Within r²SCAN with semicore states, an O atom (bonded to 1 Ga and 2 Zn at 1.83 to 2.05 Å) in amorphous InGaZnO4 (defect-free, quenched sample 6) (remark: such values missed their lab check; a learned potential made the glass) is found to have a ¹⁷O quadrupolar coupling constant C_Q of 3.86 MHz.